First-principles data

12.3 F atoms per nm² between two hcp Ru(0001) crystals, layers listed bottom to top, close-packed directions aligned by PBEsol + Landauer transport (remark: the same calculation in r2SCAN missed its lab check on sharp joins of pure metals; an idealized interface) => area-specific resistance 2.81 fΩ m², mean electron reflection probability 82.6 %, Landauer–Büttiker conductance per unit area 0.2943 ×10¹⁵ S/m²
bcc Ta(110) / C11b MoSi2(110) junction, bottom-up sequence, lattice matching 7:3 (surface cells), largest strain 1.6%, in-plane rotation of close-packed rows 6° per successive crystal by LAK + Landauer transport (remark: the same calculation in r2SCAN missed its lab check on sharp joins of pure metals; an idealized interface; sensitive to the cell, as the crystal has few channels) => area-specific resistance 9.24 fΩ m², average electron reflection coefficient, incident from the bottom Ta 95.7 %, mean electron reflection probability for incidence from the upper MoSi$_2$ 33.5 %, Landauer–Büttiker conductance per unit area 0.06990 ×10¹⁵ S/m²
Σ7 (111) twist grain boundary in fcc Al by LAK + Landauer transport (remark: the same calculation in r2SCAN missed its lab check) => area-specific resistance 0.301 fΩ m², mean electron reflection probability 29.2 %, Landauer–Büttiker conductance per unit area 0.9707 ×10¹⁵ S/m²
the asymmetric 52.2° grain boundary (5 -11 3)/(-5 -9 7) (Σ31) in bcc Mo by r2SCAN + Landauer transport (remark: this method missed its lab check) => area-specific resistance 0.913 fΩ m², electron reflection coefficient R (mean), (5 $\bar{1}$1 3) side incidence 52.5 %, electron reflection coefficient R (mean), ($\bar{5}$ $\bar{9}$ 7) side incidence 52.1 %, Landauer–Büttiker conductance per unit area 0.5726 ×10¹⁵ S/m²